ordered Hf0.5Zr0.5O2 [#7], W_Hf–La_Zr pair, atomically ordered alloy, global-minimum geometry for each charge state q by DD-r2SCAN (remark: not checked against measurements) → transition level ε(0/+) measured from the VBM 3.46 eV, pressure coefficient of the (+1/0) charge transition level with respect to the valence band edge -1 meV/GPa, d[EC − ε(+1/0)]/dP 15 meV/GPa